formula; system; method; remark; total electron-impact ionization cross section at 200 eV [Å²]; total electron-impact ionization cross section at 500 eV [Å²]; total electron-impact ionization cross section at 1000 eV [Å²]
gaseous AlF3(OMe2); name: (dimethyl ether)trifluoroaluminium; binary-encounter-Bethe (BEB) theory on G0W0 levels//ωB97X-D3(BJ); not checked against measurements; 11.1; 7.01; 4.38